{"formula": "amorphous Ga-Zn-O with Ga:Zn = 1:5", "case": "Zn atom (bonded to 4 O at 1.96 to 2.02 Å), defect-free quenched configuration #7", "xc": "LAK on r2SCAN geometries", "remark": "such values missed their lab check; a learned potential made the glass", "QCC C_Q for Zn-67 [MHz]": 29.0}
{"formula": "amorphous In-Zn oxide (In:Zn = 1:3)", "case": "Zn atom (with a share of the trapped electrons; neighbours O at 1.96, 2.06 and 2.08 Å; nearest metal Zn at 2.62 Å; 1.84 Å from the defect) at an O vacancy holding one H (charge -1; as H on metal; the missing O was bonded to 1 In and 3 Zn; nearest metals In at 1.5 Å, Zn at 1.8 Å, Zn at 1.9 Å, Zn at 2.2 Å and In at 3.3 Å)", "xc": "LAK on r2SCAN geometries", "remark": "such values missed their lab check; a learned potential made the glass; it may ionize in a larger cell; metals trap two of the electrons, and in HSE06 such forms are almost never as stable as charge +1", "QCC C_Q for Zn-67 [MHz]": 14.7, "asymmetry parameter of the nuclear quadrupole interaction": 0.72}